## sodium calcium antimonide NaCaSb (No. 62)
r2SCAN results
relative energy of the MgAgAs-type (half-Heusler) polymorph: 6 meV atom⁻¹

## strontium gold phosphide SrAuP (No. 194)
r2SCAN results
relative energy of the MgAgAs-type (half-Heusler) polymorph: 365 meV atom⁻¹

## Ac-Pt-Pb compound AcPtPb (No. 194)
r2SCAN results
relative energy of the MgAgAs-type (half-Heusler) polymorph: 5 meV atom⁻¹

## rhodium palladium arsenide RhPdAs (No. 129)
r2SCAN results
relative energy of the MgAgAs-type (half-Heusler) polymorph: 84 meV atom⁻¹